DFT results

Within binary-encounter-Bethe (BEB) theory on Hartree-Fock orbitals with an ωB97M-V threshold, gaseous VMe4 (name: tetramethylvanadium) (remark: not checked against measurements; Hartree-Fock's electronic state may differ from DFT's) is found to have a total electron-impact ionization cross section at 8 eV of 0.0587 Å², a total electron-impact ionization cross section at 10 eV of 0.274 Å², a total electron-impact ionization cross section at 12 eV of 0.678 Å², a total electron-impact ionization cross section at 15 eV of 1.97 Å², a total electron-impact ionization cross section at 20 eV of 5.74 Å² and a total electron-impact ionization cross section at 30 eV of 10.8 Å². the gas-phase dissociative ionization e⁻ + SnCl2(NEt2) → SnCl(NEt2) + Cl⁺ + 2 e⁻ was studied in r2SCAN-D4//ωB97X-D3(BJ) (remark: not checked against measurements), where its 0 K thermochemical limit for the reaction equals 15.50 eV. An O atom (bonded to C, and to Mo of the surface) of intact adsorbed tricarbonyl(1,3-cyclohexadiene)ruthenium on uncovered (110) face of molybdenum (adsorption density 0.89 nm⁻²) was studied in PBEsol ΔSCF on r2SCAN+rVV10 geometries (remark: its lab check passed, but had no case like this), where its EB(O 1s) (EF = 0, calibrated to one experimental line) equals 530.88 eV. diffusion of the pair of substitutional Ge and a vacancy on Si sites along the Σ7 (321)[-111] symmetric tilt grain boundary in diamond-cubic Si (defect charge 0) was studied in DFT (PBEsol) (remark: not checked against measurements), where its activation energy for migration along [-111] equals 2.40 eV, its activation energy for migration along [1-45] equals 2.40 eV, its excess migration barrier over bulk for the easiest direction equals 2.06 eV and its migration barrier in the easiest direction minus the bulk's, plus the segregation energy equals -0.62 eV. One Ne atom in P2O5-SiO2 glass with an atomic ratio Si:P of 8:1 (model composition Si32P4O74) (most stable location in one simulation box, center-to-nearest-atom distance in undisturbed glass: 2.96 Å, shortest contact: Ne···O 2.96 Å) was studied in r2SCAN on r2SCAN+rVV10 geometries (remark: not checked against measurements; the glass is a bond-switching model), where its energy of solution from the gas phase (negative if energetically favourable) equals -0.06 eV. Within LAK on r2SCAN geometries, an O atom (bonded to 2 In and 1 Ga; 3.79 Å from the defect) at an O vacancy (charge +2; the missing O was bonded to 2 In and 1 Zn; nearest metals In at 1.9 Å, In at 2.3 Å, Zn at 2.4 Å, Ga at 3.4 Å and Ga at 3.5 Å) in amorphous InGaZnO4 (remark: such values missed their lab check; a learned potential made the glass; includes a lasting rearrangement of the glass) is found to have a ¹⁷O C_Q of 5.83 MHz. Within RPBE, lattice diffusion of Ag in fcc Cu (remark: the same calculation in r2SCAN missed its lab check) is found to have a vacancy-mediated migration barrier of substitutional Ag on Cu sites, as an Ag–vacancy pair of 0.69 eV. The reaction CH3* + H* → CH4(g) (recombinative desorption) at two neighbouring top atoms (Si-CH3 and Si-H) on otherwise H-covered 4H-SiC(0001) (0.98 nm² cell) was studied in HSE06-D3(BJ)//r2SCAN+rVV10 (remark: its k-points omit Γ, so the gap may be too wide), where its theoretical energy gap of the unreacted thin slab including surface states equals 3.76 eV, its E_HOMO − E_vac of the slab before the reaction step equals -6.37 eV, its slab LUMO energy relative to vacuum before the reaction step equals -2.62 eV, its theoretical band gap of the thin slab at the transition state (surface states included) equals 2.28 eV, its theoretical band gap of the thin slab after the reaction step (surface states included, any gas-phase product removed) equals 2.11 eV and its vacuum-aligned highest occupied eigenvalue of the slab in the final state without any gas-phase product equals -5.53 eV. orthorhombic titanium osmium germanide (TiOsGe) [Ima2] (relaxed using the r2SCAN functional, c the shortest axis and b the longest) was studied in DFT (PBEsol), where its G/A (ballistic) across (001) equals 0.126 ×10¹⁵ S/m², its G/A (ballistic) across (100) equals 0.217 ×10¹⁵ S/m², its G/A (ballistic) across (010) equals 0.111 ×10¹⁵ S/m², its G/A (ballistic) across (110) equals 0.202 ×10¹⁵ S/m², its G/A (ballistic) across (101) equals 0.178 ×10¹⁵ S/m² and its G/A (ballistic) across (011) equals 0.129 ×10¹⁵ S/m². thermal ABC-type ALD of MoSi2 (A = MoF6, B = SiCl4, C = H2) on Si-terminated tetragonal MoSi2(112) (doses: 10 Pa for 2 s then 100 Pa for 10 s then 100 Pa for 10 s, with 5 s purges) was studied in a mean-field microkinetic model on r2SCAN+rVV10//rev-vdW-DF2 (worse than guessing on published processes) (remark: this model missed its lab check; saturation is unsure, as dense layers rebuild the surface; no growth of MoSi2, with solid MoF3 favoured; that may be false, as this functional puts deposition too far uphill), where its net Mo loading per cycle at T = 100 °C equals 0.00 atoms/nm² and its net Si loading per cycle at T = 100 °C equals 0.00 atoms/nm². a free-standing (001) nanosheet of β-Ga2O3 (C2/m) containing 6 layers of cations (indexed with a = 12.2 Å, b = 3.0 Å, c = 5.8 Å, (2×1) slab, each surface with 1 adsorbed H2O per 37 Å²) was studied in r2SCAN+rVV10 (remark: not checked against measurements; sensitive to the arrangement of H), where its magnitude of the vacuum potential step across the slab equals 0.00 eV and its ionization energy shift with respect to the bare film (referenced to the bulk band edge, average of both faces) equals -2.56 eV. A pair made of substitutional Sn on the Si site and a vacant O site (Sn(Si)–Va(O)) in low quartz (SiO2) (spin state with total moment 1 μB for defect charge +1 and 0 μB for defect charge 0) was studied in DD-r2SCAN (remark: one charge is never the lowest (negative U); one vibration describes it poorly; other motions may carry the capture; such barriers missed their lab check, and real ones can be far lower), where its activation barrier for capture of an electron at charge +1, Marcus model equals 2.02 eV. Within scalar-relativistic MP2, an isolated neutral Ne–Tl atom pair (pair energy minus the sum of the isolated-atom energies, lowest state found) (remark: not checked against measurements; lacks spin-orbit coupling, which matters here) is found to have an interaction energy at a separation of 0.9 Å of 163.6 eV, an interaction energy at a separation of 1 Å of 106.2 eV, an interaction energy at a separation of 1.1 Å of 69.59 eV, an interaction energy at a separation of 1.2 Å of 44.85 eV, an interaction energy at a separation of 1.3 Å of 29.04 eV and an interaction energy at a separation of 1.4 Å of 18.96 eV. vacancy-compensated Al-doped Pca2₁ ZrO2, Al on 6.25% of cation sites and vacancies on 1.56% of O sites (ε_biax = 0%, (111) film, one Zr30Al2O63 SQS, monodomain, axes: 1 long, 3 along P (P = 0 in fluorite)) was studied in DFT (LDA) (remark: not checked against measurements; functionals disagree widely), where its d33,f (clamped film, out-of-plane) equals -3.94 pm/V. Within r2SCAN+rVV10//rev-vdW-DF2, the conversion of Mo(NH2)F* and H* to Mo(NH2)* and HF* on the mixed Mo–N termination of β-Mo2N(001) (remark: the same calculation in rev-vdW-DF2 missed its lab check; the saddle is only one stage's, and another may be higher; DFT didn't follow the whole path) is found to have a barrier height from the separately adsorbed reactants of 2.36 eV. the asymmetric 43.2° grain boundary (5 -8 4)/(-10 -2 1) (Σ35) in fcc Al was studied in DFT (r2SCAN) (remark: not checked against measurements; a lower structure may exist; sensitive to the k-points), where its grain boundary energy equals 0.76 J/m^2.